Simulation summary

| Compound | Functional | Distance between the C and H atoms of the reacting bond in the first reactant [Å] | Mayer bond order of the reacting C-H bond in the first reactant | q(C) at the reaction center of reactant 1 (Hirshfeld) [e] |
|---|---|---|---|---|
| the gas-phase abstraction SiH3N(CH3)2 + Br → SiH3N(CH2)(CH3) + HBr | ωB97X-D3(BJ) | 1.11 | 0.96 | -0.06 |